[r2SCAN+rVV10] CaSnTe2 (space group P4/nmm), (001) surface: surface energy = 0.33 J/m²
[DFT-r2SCAN] Ti3Hg2C2 (0001) (space group R-3m, no. 166): surface energy = 0.91 J/m²